{"compound": "calcium hafnium lead oxide Ca2HfPbO6", "space_group": "P2_1/c", "system": "substitutional N on the O site (N_O) (site 1 of 3), site fraction 1/24", "method": "GGA-PBEsol", "net spin magnetisation per cell [μ_B]": 1, "highest spin magnetic moment among all atomic sites [μ_B]": 0.661}
{"compound": "Ni7PdGe2Si6", "space_group": "Pm", "system": "neutral Ni vacancy (V_Ni) (next to 2 Ni, 2 Pd and 6 Si), 32-atom simulation cell", "method": "r²SCAN", "average outward displacement of the defect's nearest neighbors [Å]": -0.039, "maximum change in position of a host atom [Å]": 0.126}